PBE+D3(BJ) run on hexagonal trisodium antimonide(0001), 19.1 Å film (remark: doubtful: it includes the strain energy of another functional's geometry) finished: surface energy = 0.4 J/m2
PET-OMat-S (machine-learned potential) run on tetragonal WSi2 in I4/mmm, (101) surface, 14.8 Å film finished: surface energy = 2.1 J/m2
DFT-PBEsol run on hafnium(IV) silicate(010) in Cmmm, 13.0 Å film finished: surface energy = 1.3 J/m2
DFT-PBE run on Cr₂Si₆Ti(001) in C222, 6.3 Å film (remark: doubtful) finished: surface energy = 1.9 J/m2